First-principles data

r2SCAN meta-GGA run on InBiBa2O6 (Fm-3m) (remark: has imaginary modes) finished: lowest phonon frequency ω_min (imaginary shown as negative) = -106 cm-1
r2SCAN meta-GGA run on GaCuSiSe4 (I-4) finished: calculated bandgap = 1.88 eV